Simulation summary

Calculations on an O atom (bonded to 1 Al at 1.94 Å, 1 Ga at 2.10 Å and 2 Hf at 2.27 to 2.28 Å; bonded to the added Al; 0.9 Å into the amorphous InGa3Zn2O8 from the interface) at Al on Ga's site with added H (charge +1; 1.4 Å into the amorphous InGa3Zn2O8 from the interface) in a stack of amorphous HfO2 on amorphous InGa3Zn2O8 with r2SCAN ΔSCF on HSE06 geometries (remark: atoms' shifts narrowly missed their lab check; one small model of the interface) yield a ΔBE(O 1s) vs. the interior mean of defect-free amorphous InGa3Zn2O8 of -0.22 eV.
Calculations on substitutional Pt at a lattice site 1.7 Å below the ferromagnetic Ni(100) surface with rev-vdW-DF2 (remark: this method missed its lab check on pure metals) yield a ΔE for host + Pt(s) → host with Pt replacing one Ni + Ni(s, ferromagnetic) of -0.09 eV and an energy change on moving the impurity to this site from an equivalent site 5.2 Å below the surface of 0.04 eV.
With PBE0-D3(BJ)//ωB97X-D3(BJ), we obtain for the gas-phase oxygen transfer WCp2 + N2O → WOCp2 + N2 (remark: the same calculation in ωB97M-V missed its lab check on activation energies; strong spin-orbit coupling is left out; a far lower saddle may exist) an enthalpic barrier at 298 K from infinitely separated reactants along the triplet reaction path of 58.8 kJ mol⁻¹.
With r2SCAN ΔSCF on r2SCAN+rVV10 geometries, we obtain for a surface O atom (bonded to Hf, and to Zn of the adsorbate; 0.1 Å above the adsorbate-free surface's top heavy atom) beside the adsorbed product of the step O-H* + O-ZnEt* → (O)2Zn* + C2H6 (earlier: ZnEt2 binds at O-H and loses Et as C2H6) on hydroxylated (-111) face of monoclinic-phase HfO2 bearing 2.3 terminal and 2.3 bridging OH groups per square nanometer (coverage 0.76 per nm²) (remark: its lab check passed, but had no case like this; the product may have lower forms) a binding energy E_b of the oxygen 1s level with respect to the vacuum level of the surface without adsorbates (calibrated to one measured line) of 534.56 eV, a XPS chemical shift of O 1s from the substrate component of -0.65 eV, an initial-state component of the O 1s binding energy shift with respect to the substrate line of -0.71 eV and a relaxation contribution to the O 1s chemical shift with respect to the substrate peak of 0.06 eV.
Calculations on the Ga–O scission reaction between H3PO4 and a water-solvated gallium silicate cluster (Ga(OH)2(H2O)-OSi(OH)3) (3 further explicit waters, etchant at 1 mol/L, a path on which the metal first binds the new group) with PBE0-D3(BJ)/SMD//B3LYP-D4 (remark: this method missed its lab check; the change with temperature is unreliable; the metal has fewer neighbors than in many solids, so may react far more easily than its film; the metal may hold too few waters; ωB97M-V's barriers on metals are below measured ones; forms with a further bridge, which can be much lower, were left out) yield a log10 of the pseudo-first-order Eyring rate constant per bond in s⁻¹ at 80 °C and 1 mol/L etchant of 9.5 and a log10 of the pseudo-first-order Eyring rate constant per bond in s⁻¹ at 160 °C and 1 mol/L etchant of 9.4.
Calculations on H2O2-mediated Si–O bond scission in the SiO2 model cluster SiF3-OSi(OH)3 in water without cleavage of the etchant's O–O bond (3 further explicit waters, etchant at 1 mol/L, associative path) with PBE0-D3(BJ)/SMD//B3LYP-D4 (remark: this method missed its lab check; the change with temperature is unreliable) yield a log10 of the pseudo-first-order Eyring rate constant per bond in s⁻¹ at 80 °C and 1 mol/L etchant of 2.1.
Calculations on a Ga atom (with a share of the trapped electrons; neighbours O at 1.86, 1.88 and 2.12 Å; nearest metal Ga at 2.37 Å; 1.75 Å from the defect) at an O vacancy with one H 3.0 Å away (charge -1; as H on metal; the missing O was bonded to 3 Ga; the metals nearest to the vacant site are Ga at 1.0 Å, Ga at 1.8 Å, Ga at 2.5 Å, Ga at 3.0 Å and Ga at 3.2 Å) in amorphous Ga2O3 with r²SCAN (remark: not checked against measurements; a learned potential made the glass; metals trap two of the electrons; includes a lasting rearrangement of the glass; without the cell's charged background, about 0.2 eV higher per unit of positive charge; with the core hole its sign may differ) yield an initial-state ΔBE(Ga 1s) vs. the Ga mean in the defect-free film of 0.07 eV and a defect-induced initial-state shift in the Ga 1s binding energy of the same atom of 0.32 eV.
Calculations on the gas-phase silylation SiH2I2 + SiHCl3 → SiHI2SiCl3 + H2 with transition-state theory with Eckart tunneling on CCSD(T)//ωB97X-D3(BJ) (remark: not checked against measurements; its basis overbinds saddles with such heavy atoms, so the barrier is probably too low) yield a log10 of the high-pressure-limit rate constant (cm³ molecule⁻¹ s⁻¹) at 100 °C of -53.6, a log10 of the high-pressure-limit rate constant (cm³ molecule⁻¹ s⁻¹) at 200 °C of -45.5, a log10 of the high-pressure-limit rate constant (cm³ molecule⁻¹ s⁻¹) at 300 °C of -40.1 and a log10 of the high-pressure-limit rate constant (cm³ molecule⁻¹ s⁻¹) at 400 °C of -36.3.
Calculations on a lone Al atom adsorbed on Ir(111) with both in-plane lattice constants expanded by 1.5% with r2SCAN+rVV10 yield an energy of the hcp hollow relative to the fcc hollow of -0.175 eV.
Calculations on the complex formed by B replacing Si and a C-on-Si antisite defect (B_{Si}–C_{Si}) in 3C-SiC (F-43m) (3C polytype, charge 0, spin 1/2, about Cs symmetry, nucleus: Si with 4 C at 1.87 to 1.91 Å, 1.91 Å from the atom with the most spin, mean of 2 alike) with HSE06 (remark: the isotropic part lacks core polarization) yield a smallest-magnitude principal value of the ²⁹Si hyperfine tensor of 29.5 MHz, an intermediate-magnitude principal value of the ²⁹Si hyperfine tensor of 29.7 MHz and a ²⁹Si HF tensor principal value A_ii (largest in magnitude) of 32.2 MHz.
Calculations on SiH3CH3* → SiH2CH3* + H* on the Si-terminated NbSi2(10-12) surface with 7.8 CH3/nm² preadsorbed (1.53 nm² cell) with harmonic transition-state theory on optB88-vdW//rev-vdW-DF2 (remark: the same calculation in rev-vdW-DF2 missed its lab check on clean surfaces' barriers; the surface itself rearranges; the layer rearranges into a higher form than its reference, and a lower one may exist; an adsorbed state may be short-lived; the barrier may be far too high, as the path may not begin at the reactant's lowest pose; may include a further rebuilding of the surface) yield a common logarithm of the rate constant of the back reaction in s⁻¹ per site, at 300 °C and unit coverages of 8.5.
With harmonic transition-state theory on RPBE//rev-vdW-DF2, we obtain for the reaction Si2H6* → SiH3SiH2* + H* on Si-terminated tetragonal WSi2(112) precovered with 12.9 O per nm² (1.24 nm² cell) (remark: the surface itself rearranges; may include a further rebuilding of the surface) a common logarithm of the rate constant of the back reaction in s⁻¹ per site, at 300 °C and unit coverages of 1.1 and a common logarithm of the reaction probability per surface collision from the gas phase at 300 °C, layer blocking not included of -17.2.
Calculations on Au replacing Ge (Au_{Ge}) in cristobalite-like GeSe2 (I-42d) with G0W0@r2SCAN + r2SCAN+rVV10 relaxation energies (remark: spin-orbit coupling matters here, and is left out; less sure for a partly filled d or f shell; not converged with the cell's size; not checked against measurements) yield a trap level E_t − E_v (0/+) of 0.40 eV, a trap level E_t − E_v (-/0) of 0.81 eV and a trap level E_t − E_v (2-/-) of 1.84 eV.
Calculations on the etch step (*Si)SiI3 + I2(g) → *SiI + SiI4(g) (I2 breaking the last Si-Si back bond; once the site has reacted with 2 HI) on H/Si(100)-(2×1) with H-Si-Si-H dimers (1.18 nm² cell) with rev-vdW-DF2//r2SCAN+rVV10 (remark: not checked against measurements; may include the relief of strain in an etched pit) yield a reaction energy from separated reactants to separated products of -1.26 eV.
Calculations on the complex formed by B replacing Si and N replacing O (B_{Si}–N_{O}) in hafnon (HfSiO4) (charge +3, spin 1/2, about C1 symmetry, nucleus: O with 1 N at 1.17 Å and 2 Hf at 2.43 to 2.59 Å, 1.17 Å from the atom with the most spin) with r2SCAN on HSE06 geometries (remark: in a test radical the isotropic part was over 25% off the all-electron value) yield a ¹⁷O isotropic hyperfine coupling constant of -19.5 MHz and a ¹⁷O dipolar hyperfine coupling T (A∥ = a_iso + 2T) of -42.9 MHz.
With LAK on r2SCAN geometries, we obtain for an O atom (bonded to 1 In and 2 Ga; 3.79 Å from the defect) at interstitial H (charge +1; as a hydroxyl; nearest metals Ga at 2.4 Å, Ga at 2.6 Å, Ga at 2.8 Å, In at 3.1 Å and Zn at 3.1 Å) in amorphous In-Ga-Zn oxide (In:Ga:Zn = 2:1:1) (remark: such values missed their lab check; a learned potential made the glass) a C_Q(¹⁷O) of 5.65 MHz.
Calculations on a V_O defect in the vicinity of the interface between Al2O3 and the In-terminated (001) surface of InAs (1.1 Å into the amorphous Al2O3 from interface 2, the lower cation-terminated (001) face of InAs against Al2O3, at a site bonded to 2 Al + 1 In) with HSE06 (remark: one site in one model; one charge is only metastable; not converged with the cell's size; a lower structure may be missing; this method missed its lab check; includes rebonding) yield a 1D configuration coordinate offset ΔQ, charge states +2/0 of 21.6 amu^½ Å.
With LAK on r2SCAN geometries, we obtain for a Ga atom (bonded to 4 O; 3.60 Å from the defect) at an O vacancy with one H 2.7 Å away (charge -1; as H on metal; the missing O was bonded to 2 In and 1 Ga; the metals nearest to the vacant site are In at 1.5 Å, Ga at 1.7 Å, In at 2.9 Å, Zn at 3.2 Å and In at 3.3 Å) in a-InGaZnO (In:Ga:Zn = 3:1:1) (remark: such values missed their lab check; a learned potential made the glass; metals trap two of the electrons, and in HSE06 such forms are almost never as stable as charge +1; includes a lasting rearrangement of the glass) a ⁷¹Ga quadrupolar coupling constant C_Q of -15.9 MHz.
With optB88-vdW//rev-vdW-DF2, we obtain for surface decomposition of CH3CO* to CH3C* + O* on the Al termination of NiAl(100) (remark: the same calculation in rev-vdW-DF2 missed its lab check) an E_TS − E_IS, with the adsorbed reactant as initial state of 0.30 eV.
Calculations on an O atom (bonded to 3 In and 1 Ga; 2.95 Å from the defect) at an O vacancy holding one H (charge -1; as H on metal; the missing O was bonded to 2 In and 1 Ga; nearest metals Ga at 1.7 Å, In at 1.8 Å, In at 2.2 Å, Ga at 3.1 Å and Ga at 3.4 Å) in a-InGaZnO (In:Ga:Zn = 3:2:1) with HSE06 on r2SCAN geometries (remark: such values missed their lab check; a learned potential made the glass; it may ionize in a larger cell; metals trap two of the electrons, and in HSE06 such forms are almost never as stable as charge +1) yield a C_Q(¹⁷O) of 3.72 MHz.
Calculations on an ordered monolayer of the amine C6H7N (R-NH2 → RNH2*, R = phenyl) on uncoated GaN(10-10) substrate with optB88-vdW on rev-vdW-DF2 geometries (remark: not checked against measurements; a small difference, which magnifies errors; at one density or more, protons moved, so the layer isn't quite the equation's product) yield a reaction energy ΔE_r per molecule inserted into the monolayer (from 2.43 to 3.04 molecules/nm², negative if downhill) of -3.4 eV and a reaction energy ΔE_r per molecule inserted into the monolayer (from 3.04 to 4.06 molecules/nm², negative if downhill) of -2.0 eV.
With r2SCAN-D4/SMD//B3LYP-D4, we obtain for aqueous etching of the Hf-O bond in a Hf(OH)3-OZr(OH)3 cluster modelling doped or mixed HfO2 by HF assisted by H3O⁺ (3 further explicit waters, etchant at 1 mol/L, its parts already together, a path on which the metal first binds the new group) (remark: this method missed its lab check; the change with temperature is unreliable; the metal has fewer neighbors than in many solids, so may react far more easily than its film; the metal may hold too few waters; ωB97M-V's barriers on metals are below measured ones; forms with a further bridge, which can be much lower, were left out) a log10(k_Eyring/s⁻¹) per bond at 80 °C with 1 mol/L pre-associated etchant of 4.8.
Calculations on the reaction Ni* + DME(g) → Ni(DME)* (DME = 1,2-dimethoxyethane) at the added Ni atom (originally bonded to 4 Cl) on NiCl2(10-14) + 1 NiCl2 unit (1.44 nm² cell) with RPBE//r2SCAN+rVV10 (remark: not checked against measurements; its electronic state is in doubt) yield a ligand-uptake reaction energy of -0.11 eV.
Calculations on a surface Zr atom (bonded to 6 O, and to Cl of the adsorbate; 1.3 Å below the adsorbate-free surface's top heavy atom) beside the adsorbed product of the step O-H* + AlMe2Cl → O-AlMeCl* + CH4 on hydroxylated monoclinic ZrO2 (-111) facet with 4.5 μ-OH groups per nm² (coverage 0.75 per nm²) with PBEsol ΔSCF on r2SCAN+rVV10 geometries (remark: its lab check passed, but had no case like this; its calibration, in a metal, may not carry over; the product may have lower forms; less sure for a transition metal in a compound) yield a binding energy E_b of the zirconium 3d5/2 level with respect to the vacuum level of the surface without adsorbates (calibrated to one measured line) of 186.16 eV.